Simulation summary

formula  system  method  remark  core-level Pd 3d5/2 binding energy (from the Fermi level, calibrated to one measured line) [eV]  core-level Pd 3d5/2 binding-energy shift (relative to the substrate's own line) [eV]
bare Pd(111) surface  surface Pd atom (bonded to 9 Pd, and to Xe of the adsorbate; level with the adsorbate-free surface's top heavy atom) beside reacted XeF2 (split into Xe (on Pd) and 2 × F (on Pd)), surface concentration Γ = 0.95 nm⁻²  PBEsol ΔSCF on r²SCAN+rVV10 geometries  its lab check passed, but had no case like this; other products may be lower  334.90  -0.19